[DFT-r2SCAN] Sn interface diffusion at the Rh(111) ∥ α-quartz SiO2(0001) CSL interface (O-terminated), matched at 13:4 surface cells, rotated by 13.9°, SiO2 strained by -1.5% and -1.5% (remark: this method missed its lab check; an idealized interface; metastable, as the host can rebuild around the defect): energy of the Sn interstitial or interstitialcy above the most stable state of Sn there = 0.62 eV